According to HSE06 (partly with r2SCAN force constants) + T-matrix and Boltzmann transport, interstitial fluorine (F<sub>i</sub>) in beta-Ga<sub>2</sub>O<sub>3</sub> (C2/m) (charge state -1, free-carrier scattering neglected, directionally averaged) (remark: the same calculation in r2SCAN missed its lab check on dopants that give free carriers; the defect's scattering is probably a little low) has a lattice heat conductivity for 1 × 10¹⁷ defects per cubic centimetre at room temperature of 16.2 W/(m K), a κ<sub>L</sub> at room temperature with 1 × 10¹⁸ defects/cm³ of 16.2 W/(m K), a phononic thermal conductivity at room temperature with 1 × 10¹⁹ defects per cubic centimetre of 16.0 W/(m K), a lattice thermal conductivity (LTC) with 1 × 10^20 defects/cm^3 at room temperature of 14.3 W/(m K) and a 300 K lattice thermal conductivity at a defect density of 1E21 cm-3 of 9.03 W/(m K).
According to HSE06 (partly with r2SCAN force constants) + T-matrix and Boltzmann transport, a hydrogen atom occupying a nitrogen lattice site (HN) in GaN (neutral, off-site H, vacancy–interstitial-like, directionally averaged) (remark: the same calculation in r2SCAN missed its lab check; from a small supercell, whose images affect the defect strongly) has a lattice heat conductivity for 1 × 10¹⁷ defects per cubic centimetre at room temperature of 238 W/(m K), a κ<sub>L</sub> at room temperature with 1 × 10¹⁸ defects/cm³ of 230 W/(m K), a phononic thermal conductivity at room temperature with 1 × 10¹⁹ defects per cubic centimetre of 184 W/(m K) and a lattice thermal conductivity (LTC) with 1 × 10^20 defects/cm^3 at room temperature of 84.4 W/(m K).
According to r2SCAN + T-matrix and Boltzmann transport, a carbon atom occupying a gallium lattice site (CGa) in GaAs ([defect] = 1×10²⁰ cm⁻³, q = -1, ignoring scattering from mobile carriers) (remark: this method missed its lab check on dopants that give free carriers; the defect's scattering is probably a little low) has a lattice thermal conductivity at room temperature with a boundary scattering length of 20 nm of 5.44 W/(m K), a lattice thermal conductivity at room temperature with a boundary scattering length of 100 nm of 9.84 W/(m K) and a lattice thermal conductivity at room temperature with a boundary scattering length of 1000 nm of 15.3 W/(m K).
At the PBEsol (partly with r2SCAN force constants) + T-matrix and Boltzmann transport level, a zirconium atom occupying an aluminum lattice site (ZrAl) in AlN (charge state +1, free-carrier scattering neglected, directionally averaged) (remark: the same calculation in r2SCAN missed its lab check on dopants that give free carriers; the defect's scattering is probably a little low) shows a lattice heat conductivity for 1 × 10¹⁷ defects per cubic centimetre at room temperature of 311 W/(m K), a κ<sub>L</sub> at room temperature with 1 × 10¹⁸ defects/cm³ of 301 W/(m K), a phononic thermal conductivity at room temperature with 1 × 10¹⁹ defects per cubic centimetre of 245 W/(m K), a lattice thermal conductivity (LTC) with 1 × 10^20 defects/cm^3 at room temperature of 129 W/(m K) and a 300 K lattice thermal conductivity at a defect density of 1E21 cm-3 of 40.8 W/(m K).
According to HSE06 (partly with r2SCAN force constants) + T-matrix and Boltzmann transport, Cd on Si's site in 3C-SiC (F-43m) (charge -2, no free-carrier scattering) (remark: the same calculation in r2SCAN missed its lab check on dopants that give free carriers; the defect's scattering is probably a little low; may not be converged in the phonon mesh; rough, as it's largely extrapolated to long waves; from a small supercell, whose images affect the defect strongly) has a 300 K lattice thermal conductivity at a defect density of 1E21 cm-3 of 68.8 W/(m K).
At the HSE06 (partly with r2SCAN force constants) + T-matrix and Boltzmann transport level, a scandium atom occupying a zinc lattice site (ScZn) in rhombohedral ZnInGaO<sub>4</sub> (R3m) (ordered structure, charge state +1, phonon-carrier scattering neglected, defect concentration 1×10²⁰ cm⁻³, directionally averaged) (remark: the same calculation in r2SCAN missed its lab check on dopants that give free carriers; the real, disordered material conducts heat much less well) shows a κ<sub>lat</sub> at room temperature with the defects modeled as pure mass disorder of 24.9 W/(m K).
According to HSE06 (partly with r2SCAN force constants) + T-matrix and Boltzmann transport, a phosphorus atom occupying a magnesium lattice site (PMg) in MgO ([defect] = 1×10²⁰ cm⁻³, q = +1, ignoring scattering from mobile carriers) (remark: the same calculation in r2SCAN missed its lab check on dopants that give free carriers; the defect's scattering is probably a little low) has a lattice thermal conductivity at room temperature with a boundary scattering length of 20 nm of 15.6 W/(m K), a lattice thermal conductivity at room temperature with a boundary scattering length of 100 nm of 23.6 W/(m K) and a lattice thermal conductivity at room temperature with a boundary scattering length of 1000 nm of 31.9 W/(m K).
According to PBEsol (partly with r2SCAN force constants) + T-matrix and Boltzmann transport, a vacant O lattice site in monoclinic HfO<sub>2</sub> (3-fold O site, q = +2, no phonon-carrier scattering, isotropic average) (remark: the same calculation in r2SCAN missed its lab check on dopants that give free carriers; the defect's scattering is probably a little low; the host's anharmonic force constants fit less well than usual; a lower structure may have been missed; this charge state may not be the stable one) has a lattice heat conductivity for 1 × 10¹⁷ defects per cubic centimetre at room temperature of 13.1 W/(m K), a κ<sub>L</sub> at room temperature with 1 × 10¹⁸ defects/cm³ of 13.1 W/(m K), a phononic thermal conductivity at room temperature with 1 × 10¹⁹ defects per cubic centimetre of 12.8 W/(m K), a lattice thermal conductivity (LTC) with 1 × 10^20 defects/cm^3 at room temperature of 10.8 W/(m K) and a 300 K lattice thermal conductivity at a defect density of 1E21 cm-3 of 5.94 W/(m K).